Relaxed structures from a DFT study of interstitial C at the threading mixed (a+c) dislocation in AlN (P63mc)

They can include metastable forms and reference structures, such as a clean host or a free molecule. Learned potentials proposed many of the starting structures, and made any amorphous part.

The defect in the dipole's cell (Al336CN336), relaxed in r2SCAN:
673
Lattice="18.421 -18.8895 1.8583 18.7425 18.8895 -2.6399 0 0 9.9566" pbc="T T T"
N 13.59 11.755 -1.665
N 22.905 11.66 -1.544
Al 27.486 7.259 -1.413
N 16.74 11.722 -1.446
N 19.85 11.693 -1.414
Al 25.944 9.866 -1.272
N 21.572 14.377 -1.269
N 15.372 14.467 -1.277
N 18.499 14.41 -1.217
Al 26.071 4.59 -1.059
Al 24.442 7.216 -1.087
Al 13.521 9.912 -1.121
Al 15.122 7.189 -0.988
Al 22.886 9.876 -0.999
Al 24.471 12.527 -1.017
N 20.384 17.098 -0.961
Al 23.039 4.528 -0.855
Al 18.271 7.206 -0.88
Al 21.377 7.203 -0.913
Al 16.677 9.901 -0.923
Al 19.803 9.89 -0.883
Al 15.18 12.62 -0.881
N 17.3 17.143 -0.942
Al 27.905 2.043 -0.828
Al 16.839 4.511 -0.797
Al 19.962 4.519 -0.775
Al 18.325 12.591 -0.77
Al 21.421 12.57 -0.813
Al 34.462 0.984 -0.662
Al 31.379 1.189 -0.713
Al 24.84 1.868 -0.7
Al 18.677 1.822 -0.585
Al 21.763 1.828 -0.618
Al 16.991 15.325 -0.556
Al 20.088 15.284 -0.557
Al 29.533 -0.512 -0.546
Al 26.632 -0.78 -0.431
N 31.927 4.734 -0.286
Al 18.893 18.007 -0.259
Al 9.435 0.454 -0.069
Al 33.414 3.704 -0.114
N 7.091 4.414 -0.011
Al 28.707 -3.488 0.096
Al 6.544 0.778 0.059
Al 3.482 0.867 0.067
Al 27.211 -6.25 0.172
N 30.541 -4.318 0.177
Al 13.183 -3.677 0.232
N 28.965 4.688 0.321
N 8.837 7.097 0.308
Al 5.423 3.536 0.392
N 10.373 4.268 0.485
N 27.441 7.27 0.469
N 10.411 9.904 0.468
Al 30.408 -6.198 0.619
N 8.723 -4.66 0.634
Al 8.615 3.431 0.606
N 25.903 9.892 0.613
Al 11.774 -6.367 0.706
Al 30.557 3.947 0.666
Al 7.194 6.205 0.704
N 11.969 7.109 0.665
N 7.178 -7.267 0.79
N 26.055 4.57 0.821
N 24.418 7.219 0.799
N 13.534 9.922 0.794
Al 29.023 6.43 0.895
N 15.134 7.182 0.924
N 22.858 9.893 0.892
N 24.418 12.567 0.87
Al 10.261 -9.009 0.972
Al 10.278 -3.872 1
N 32.641 -1.624 0.954
N 13.679 4.408 0.968
N 23.044 4.515 1.037
N 18.277 7.202 1.023
N 21.371 7.203 0.982
Al 27.479 9.021 1.04
N 16.678 9.91 0.983
N 19.789 9.902 1.016
N 15.171 12.641 1.021
Al 32.26 -3.458 1.147
N 27.934 1.971 1.055
N 16.857 4.491 1.11
N 19.976 4.506 1.125
Al 10.363 6.119 1.05
N 18.299 12.614 1.132
N 21.382 12.598 1.083
Al 8.751 -6.409 1.202
N 5.828 -4.572 1.17
N 34.487 1.011 1.248
N 31.426 1.317 1.186
N 24.859 1.838 1.195
Al 11.942 8.96 1.215
N 29.534 -0.569 1.303
N 12.499 1.612 1.33
N 15.603 1.763 1.312
N 18.698 1.803 1.316
N 21.783 1.809 1.281
Al 25.991 6.356 1.299
N 16.924 15.347 1.341
N 20.028 15.319 1.34
Al 27.638 3.766 1.371
Al 13.561 6.252 1.427
Al 24.419 8.991 1.369
Al 13.534 11.753 1.405
N 7.792 -1.964 1.501
N 20.516 -0.901 1.517
N 23.589 -0.889 1.488
N 26.641 -0.82 1.456
Al 12.159 3.438 1.545
Al 22.937 6.312 1.537
Al 15.092 9.006 1.479
Al 22.922 11.654 1.546
N 4.722 -1.833 1.611
N 11.318 -1.327 1.633
N 14.351 -0.992 1.632
N 17.436 -0.914 1.562
Al 34.254 -0.812 1.637
Al 24.62 3.648 1.621
Al 16.723 6.308 1.603
Al 19.849 6.31 1.634
Al 18.238 9.003 1.593
Al 21.345 8.99 1.557
Al 16.716 11.707 1.625
N 18.834 18.042 1.641
N 22.318 -14.388 1.713
N 19.203 -14.339 1.723
Al 7.389 -3.747 1.731
N 19.245 -3.608 1.744
N 22.339 -3.611 1.714
Al 31.295 -0.535 1.742
Al 15.322 3.581 1.719
Al 21.553 3.618 1.741
Al 19.845 11.682 1.666
Al 15.282 14.436 1.721
N 25.459 -3.586 1.752
N 9.409 0.488 1.793
Al 26.469 1.025 1.829
Al 29.571 1.397 1.839
Al 18.454 3.614 1.772
N 33.401 3.763 1.755
Al 18.462 14.388 1.847
Al 21.554 14.357 1.813
Al 18.818 -17.979 1.949
N 16.158 -14.268 1.875
N 20.935 -11.684 1.87
N 24.081 -11.734 1.931
N 22.555 -9.017 1.929
N 20.946 -6.312 1.867
N 24.071 -6.318 1.901
N 16.178 -3.628 1.859
N 6.552 0.82 1.949
Al 23.366 0.931 1.913
N 17.842 -11.64 1.967
N 19.439 -8.987 1.953
N 17.852 -6.3 1.955
Al 4.403 -3.642 1.989
N 28.618 -3.475 1.987
Al 14.124 0.835 2.009
N 3.501 0.896 1.967
Al 17.194 0.9 1.986
Al 20.277 0.913 1.962
Al 33.024 1.987 1.997
N 16.357 -8.966 2.125
N 25.699 -9.027 2.054
N 27.221 -6.27 2.08
N 13.157 -3.752 2.099
Al 25.17 -1.75 2.149
Al 28.25 -1.615 2.135
Al 17.258 17.117 2.137
Al 20.351 17.073 2.113
Al 20.724 -15.298 2.214
N 14.789 -11.582 2.237
N 14.787 -6.333 2.181
Al 19.012 -1.797 2.198
Al 22.089 -1.792 2.162
Al 11.168 0.525 2.179
Al 17.657 -15.26 2.289
Al 15.945 -1.821 2.278
Al 9.484 -1.486 2.336
Al 6.339 -1.017 2.284
Al 3.236 -0.924 2.344
N 5.448 3.572 2.299
Al 19.374 -12.581 2.447
Al 22.472 -12.617 2.424
N 13.278 -8.961 2.445
Al 17.743 -4.501 2.447
Al 20.811 -4.502 2.364
Al 23.919 -4.492 2.373
Al 12.898 -1.965 2.394
N 30.434 3.682 2.432
Al 20.987 -9.901 2.507
Al 19.41 -7.196 2.518
Al 22.51 -7.209 2.485
N 30.419 -6.204 2.506
Al 27.062 -4.423 2.491
N 8.632 3.438 2.497
Al 16.321 -12.533 2.633
Al 17.907 -9.875 2.613
Al 24.107 -9.93 2.553
Al 25.647 -7.198 2.591
N 11.723 -6.334 2.585
Al 14.722 -4.546 2.65
N 7.224 6.225 2.614
N 11.734 -11.581 2.662
Al 16.353 -7.194 2.688
Al 8.185 1.594 2.654
Al 5.1 1.742 2.661
Al 2.012 1.799 2.663
Al 27.247 -9.954 2.756
N 10.15 -3.652 2.771
Al 31.967 4.598 2.791
N 28.979 6.351 2.773
Al 14.853 -9.839 2.875
N 10.212 -8.984 2.853
Al 28.798 -7.145 2.883
N 27.436 8.983 2.922
Al 13.318 -12.444 3.04
Al 13.304 -7.2 3.007
N 32.16 -3.485 3.034
N 10.419 6.123 2.973
N 8.695 -6.354 3.081
Al 11.709 -4.549 3.102
Al 30.424 -4.361 3.052
Al 7.094 4.374 3.052
N 11.976 8.956 3.132
N 27.542 3.689 3.235
N 25.939 6.323 3.183
Al 11.797 -9.842 3.261
N 13.587 6.241 3.337
N 24.382 8.973 3.257
N 13.544 11.795 3.317
Al 10.27 -7.241 3.449
N 12.14 3.45 3.437
N 22.898 6.29 3.431
Al 8.806 7.085 3.37
N 15.105 9.014 3.388
N 22.905 11.659 3.435
N 34.185 -0.793 3.532
N 24.555 3.611 3.511
Al 29.145 4.59 3.459
N 16.718 6.298 3.508
N 19.825 6.295 3.533
N 18.236 9.003 3.496
N 21.326 8.984 3.452
Al 10.378 9.902 3.536
N 16.732 11.723 3.532
N 7.287 -3.66 3.597
N 31.275 -0.526 3.613
N 15.301 3.562 3.625
N 21.506 3.588 3.639
Al 10.416 4.294 3.57
Al 27.507 7.231 3.563
N 19.848 11.694 3.564
N 15.38 14.458 3.647
N 26.394 0.985 3.727
N 29.472 1.303 3.694
N 18.42 3.591 3.675
Al 11.95 7.12 3.725
Al 25.951 9.856 3.706
N 21.573 14.378 3.707
Al 8.842 -4.619 3.752
N 23.309 0.893 3.813
Al 13.505 9.934 3.847
N 18.503 14.414 3.751
N 18.839 -17.954 3.852
Al 7.228 -7.251 3.889
N 4.331 -3.596 3.879
N 14.097 0.802 3.904
N 17.157 0.868 3.885
N 20.231 0.879 3.862
N 33.013 2.045 3.864
Al 26.084 4.591 3.916
Al 24.448 7.214 3.891
N 25.125 -1.788 4.049
Al 32.571 -1.685 4.008
N 28.195 -1.629 4.017
Al 13.655 4.45 4.029
Al 15.118 7.196 3.988
Al 22.888 9.875 3.978
Al 24.473 12.523 3.96
N 20.37 17.103 4.016
N 17.255 17.164 4.045
N 20.744 -15.273 4.118
N 18.968 -1.832 4.097
N 22.044 -1.827 4.062
N 11.149 0.557 4.054
Al 23.04 4.531 4.122
Al 18.27 7.207 4.097
Al 21.378 7.204 4.065
Al 16.673 9.902 4.053
Al 19.802 9.891 4.094
Al 15.168 12.621 4.082
N 17.668 -15.234 4.186
N 15.902 -1.86 4.174
N 9.424 -1.377 4.237
N 6.278 -0.962 4.187
N 3.175 -0.881 4.245
Al 31.341 1.315 4.232
Al 27.876 2.046 4.17
Al 16.837 4.513 4.181
Al 19.962 4.52 4.203
Al 18.323 12.593 4.205
Al 21.422 12.571 4.164
N 19.375 -12.562 4.344
N 22.487 -12.594 4.327
Al 5.841 -4.594 4.268
N 17.697 -4.53 4.34
N 20.775 -4.527 4.264
N 23.887 -4.515 4.281
N 12.877 -2.02 4.273
Al 34.441 0.98 4.326
Al 24.823 1.878 4.272
N 20.983 -9.893 4.407
N 19.385 -7.205 4.414
N 22.501 -7.217 4.389
N 27.012 -4.442 4.4
Al 29.552 -0.45 4.374
Al 12.499 1.677 4.401
Al 15.586 1.794 4.387
Al 18.674 1.823 4.393
Al 21.756 1.83 4.36
Al 17.026 15.335 4.417
Al 20.095 15.286 4.419
N 16.306 -12.514 4.519
N 17.885 -9.869 4.506
N 24.12 -9.923 4.462
N 25.657 -7.205 4.505
N 14.659 -4.583 4.534
Al 26.596 -0.745 4.514
N 8.133 1.659 4.545
Al 17.347 -17.043 4.572
N 16.308 -7.21 4.577
Al 7.737 -2.04 4.6
Al 17.416 -0.891 4.64
Al 20.489 -0.881 4.595
Al 23.556 -0.861 4.566
N 1.964 1.839 4.565
N 5.056 1.789 4.561
N 27.275 -9.961 4.673
Al 4.689 -1.865 4.689
Al 11.286 -1.209 4.728
Al 14.335 -0.951 4.709
N 31.856 4.687 4.652
Al 18.877 18.013 4.719
Al 19.238 -14.374 4.807
Al 22.338 -14.417 4.787
N 14.81 -9.856 4.761
N 28.814 -7.164 4.798
Al 19.225 -3.591 4.824
Al 22.304 -3.591 4.789
Al 25.396 -3.544 4.83
Al 28.494 -3.372 4.815
N 13.263 -12.496 4.91
Al 20.946 -11.699 4.948
N 13.246 -7.231 4.891
Al 20.933 -6.301 4.944
N 30.103 -4.366 4.881
Al 16.173 -3.604 4.945
Al 9.434 0.454 4.91
Al 33.389 3.716 4.867
Al 16.207 -14.315 4.966
Al 24.075 -11.747 5
Al 19.445 -8.988 5.035
Al 22.547 -9.015 5.004
Al 17.853 -6.292 5.04
Al 24.046 -6.3 4.972
N 11.624 -4.631 4.97
Al 6.541 0.779 5.037
Al 3.478 0.867 5.046
N 7.091 4.416 4.968
Al 17.871 -11.659 5.053
N 11.75 -9.874 5.142
Al 25.678 -9.025 5.121
Al 27.187 -6.236 5.14
Al 16.377 -8.974 5.216
Al 13.181 -3.679 5.211
Al 14.831 -11.628 5.34
N 10.212 -7.276 5.328
Al 14.805 -6.318 5.276
N 29.053 4.592 5.321
N 8.84 7.104 5.289
Al 5.422 3.537 5.37
N 27.46 7.241 5.438
Al 13.319 -8.983 5.539
Al 30.327 -6.122 5.547
N 10.373 4.269 5.464
N 10.422 9.925 5.456
N 8.723 -4.664 5.611
Al 8.615 3.432 5.585
N 11.97 7.112 5.643
N 25.911 9.882 5.589
Al 11.774 -6.372 5.685
Al 7.196 6.209 5.683
Al 11.801 -11.626 5.768
N 7.181 -7.273 5.769
Al 30.628 3.721 5.79
N 26.07 4.566 5.796
N 24.426 7.215 5.777
N 13.547 9.914 5.764
N 24.424 12.562 5.847
N 32.556 -1.645 5.922
N 13.678 4.408 5.946
Al 29.045 6.366 5.852
N 15.136 7.178 5.9
N 22.863 9.89 5.87
Al 10.267 -9.02 5.953
Al 10.278 -3.877 5.977
N 31.234 1.867 5.996
N 23.044 4.519 6.014
Al 10.364 6.121 6.029
N 18.279 7.2 6
N 21.373 7.203 5.96
Al 27.488 8.999 6.011
N 16.684 9.904 5.96
N 19.793 9.899 5.993
N 15.204 12.649 5.997
N 5.829 -4.573 6.148
N 27.92 1.959 6.057
N 16.857 4.49 6.088
N 19.975 4.506 6.103
N 18.313 12.612 6.108
N 21.389 12.597 6.06
Al 8.753 -6.414 6.18
N 29.509 -0.441 6.237
N 34.401 1.047 6.235
N 24.833 1.856 6.169
Al 11.95 8.963 6.191
Al 32.507 -3.42 6.275
N 12.498 1.612 6.309
N 15.602 1.763 6.29
N 18.694 1.803 6.294
N 21.774 1.811 6.259
Al 27.658 3.754 6.344
Al 26.002 6.351 6.276
Al 24.424 8.987 6.346
N 17.002 15.349 6.318
N 20.055 15.319 6.318
N 26.55 -0.747 6.402
Al 13.562 6.251 6.405
Al 13.578 11.725 6.375
N 17.299 -17.007 6.473
N 7.79 -1.966 6.479
N 17.433 -0.915 6.54
N 20.508 -0.9 6.496
N 23.567 -0.883 6.465
Al 12.159 3.438 6.523
Al 22.94 6.314 6.515
Al 15.099 8.998 6.456
Al 21.349 8.988 6.535
Al 22.927 11.651 6.524
N 4.717 -1.832 6.589
N 11.317 -1.327 6.611
N 14.35 -0.992 6.611
Al 34.179 -0.777 6.604
Al 24.62 3.66 6.599
Al 16.725 6.305 6.581
Al 19.851 6.309 6.612
Al 18.243 8.999 6.572
Al 16.736 11.695 6.602
Al 19.854 11.677 6.643
N 18.858 18.048 6.616
N 22.316 -14.387 6.692
N 19.198 -14.341 6.704
Al 7.391 -3.749 6.708
N 19.243 -3.609 6.724
N 22.334 -3.609 6.695
N 25.446 -3.565 6.745
N 28.416 -3.261 6.738
Al 15.322 3.581 6.697
Al 21.552 3.619 6.719
N 20.934 -11.684 6.848
N 20.947 -6.313 6.845
N 16.177 -3.63 6.838
N 9.407 0.487 6.772
Al 26.432 1.072 6.813
Al 29.599 1.353 6.813
Al 18.453 3.614 6.75
N 33.375 3.825 6.753
Al 15.442 14.408 6.789
Al 18.51 14.381 6.838
Al 21.571 14.354 6.793
Al 18.811 -17.982 6.93
N 16.146 -14.268 6.852
N 24.083 -11.731 6.91
N 17.838 -11.641 6.944
N 19.437 -8.988 6.932
N 22.557 -9.015 6.908
N 17.851 -6.303 6.934
N 24.076 -6.311 6.88
Al 30.919 -1.345 6.903
N 6.549 0.819 6.927
N 3.492 0.897 6.945
Al 20.273 0.913 6.941
Al 23.355 0.938 6.891
N 25.707 -9.018 7.034
Al 4.405 -3.643 6.966
Al 14.123 0.835 6.988
Al 17.192 0.9 6.964
Al 32.912 2.055 6.956
N 16.351 -8.972 7.104
N 27.243 -6.235 7.057
N 13.156 -3.753 7.078
Al 22.079 -1.79 7.143
Al 25.142 -1.731 7.136
Al 28.138 -1.406 7.051
Al 17.298 17.121 7.109
Al 20.368 17.074 7.093
Al 20.72 -15.299 7.193
N 14.774 -11.599 7.221
N 14.785 -6.335 7.16
C 29.706 -3.186 7.173
Al 19.008 -1.798 7.177
Al 11.167 0.525 7.157
Al 17.647 -15.261 7.267
Al 20.81 -4.503 7.344
Al 15.943 -1.821 7.257
Al 9.485 -1.489 7.314
Al 6.338 -1.017 7.261
Al 3.231 -0.924 7.321
N 5.446 3.572 7.277
Al 19.371 -12.581 7.425
Al 22.473 -12.616 7.402
N 13.273 -8.965 7.422
Al 17.741 -4.502 7.425
Al 23.916 -4.487 7.357
Al 12.897 -1.965 7.372
Al 20.988 -9.9 7.485
Al 24.112 -9.925 7.531
Al 19.411 -7.197 7.496
Al 22.514 -7.207 7.463
N 30.491 -6.164 7.506
Al 27.042 -4.407 7.48
N 8.631 3.438 7.475
Al 16.316 -12.535 7.613
N 11.732 -11.589 7.641
Al 17.905 -9.877 7.591
Al 25.662 -7.187 7.564
N 11.722 -6.336 7.563
Al 14.722 -4.547 7.628
Al 8.183 1.594 7.632
Al 5.096 1.742 7.638
Al 2 1.801 7.641
N 30.415 3.834 7.588
N 7.225 6.227 7.592
Al 27.255 -9.943 7.735
Al 16.351 -7.198 7.666
N 10.15 -3.653 7.747
N 28.945 6.411 7.733
N 10.214 -8.99 7.832
Al 31.961 4.69 7.81
Al 14.845 -9.85 7.852
Al 28.841 -7.111 7.86
N 27.426 9.001 7.896
Al 13.294 -12.495 8.003
Al 13.303 -7.204 7.986
Al 7.093 4.375 8.03
N 10.42 6.124 7.951
N 8.697 -6.356 8.058
Al 11.709 -4.55 8.08
N 32.415 -3.457 8.114
N 11.985 8.955 8.108
Al 11.796 -9.853 8.242
N 27.523 3.686 8.213
N 25.935 6.324 8.165
N 24.38 8.975 8.235
Al 30.787 -4.427 8.296
N 13.589 6.239 8.316
Al 8.808 7.086 8.347
Al 10.271 -7.246 8.427
N 12.141 3.45 8.415
Al 29.062 4.682 8.424
N 22.896 6.288 8.409
N 15.115 9.002 8.367
N 21.326 8.983 8.43
N 34.232 -0.771 8.495
N 24.552 3.605 8.491
Al 10.416 4.294 8.548
N 16.721 6.294 8.486
N 19.826 6.294 8.511
N 18.239 9.002 8.474
Al 10.39 9.902 8.511
N 7.291 -3.662 8.574
N 31.248 -0.657 8.598
N 15.302 3.562 8.604
N 21.506 3.586 8.618
Al 8.844 -4.622 8.73
N 26.42 0.968 8.717
N 29.531 1.277 8.714
N 18.421 3.589 8.653
Al 11.952 7.117 8.704
N 18.812 -17.947 8.833
N 20.235 0.878 8.841
N 23.319 0.891 8.793
N 32.982 2.024 8.848
Al 7.233 -7.259 8.865
N 4.341 -3.598 8.857
N 14.098 0.802 8.883
N 17.159 0.867 8.863
N 22.055 -1.827 9.043
N 25.145 -1.787 9.036
N 28.213 -1.678 8.954
Al 32.685 -1.65 9.034
N 11.149 0.557 9.032
Al 13.656 4.449 9.008
N 20.738 -15.272 9.096
N 18.973 -1.831 9.076
N 17.654 -15.227 9.162
Al 5.848 -4.598 9.246
N 20.789 -4.524 9.244
N 15.904 -1.859 9.153
N 9.427 -1.379 9.216
N 6.284 -0.963 9.164
N 3.186 -0.88 9.221
N 19.375 -12.56 9.322
N 22.488 -12.593 9.305
N 17.703 -4.528 9.318
N 23.928 -4.512 9.263
N 12.879 -2.018 9.251
N 20.986 -9.891 9.385
N 24.125 -9.919 9.439
N 19.39 -7.202 9.392
N 22.509 -7.212 9.367
N 27.161 -4.432 9.391
Al 12.499 1.677 9.379
Al 15.588 1.793 9.366
Al 17.311 -17.033 9.545
N 16.309 -12.498 9.5
N 17.889 -9.864 9.484
N 25.676 -7.197 9.478
N 14.661 -4.58 9.512
Al 23.57 -0.863 9.549
N 8.134 1.658 9.523
N 1.969 1.841 9.541
N 5.059 1.789 9.538
N 16.312 -7.203 9.554
Al 7.741 -2.042 9.578
Al 17.419 -0.89 9.618
Al 20.496 -0.882 9.575
N 27.283 -9.953 9.651
N 14.814 -9.836 9.737
Al 4.696 -1.866 9.667
Al 11.288 -1.209 9.706
Al 14.337 -0.95 9.687
Al 19.232 -14.372 9.783
Al 22.336 -14.417 9.764
N 28.862 -7.134 9.776
Al 19.233 -3.59 9.802
Al 22.325 -3.591 9.768
Al 25.46 -3.546 9.809
Al 16.203 -14.296 9.947
N 13.262 -12.443 9.884
Al 20.947 -11.697 9.926
N 13.247 -7.223 9.869
Al 20.939 -6.3 9.923
N 11.624 -4.626 9.948
Al 16.177 -3.603 9.923
Al 17.875 -11.652 10.032
Al 24.075 -11.746 9.978
Al 19.449 -8.985 10.013
Al 22.55 -9.013 9.982
Al 17.857 -6.288 10.017
Al 24.058 -6.3 9.952
N 11.746 -9.853 10.123
Al 25.683 -9.023 10.1
Al 16.382 -8.965 10.193
Al 14.836 -11.602 10.309
N 10.21 -7.267 10.306
Al 14.807 -6.314 10.253
Al 13.32 -8.973 10.517
Al 11.786 -11.603 10.735
N 17.305 -16.999 11.444
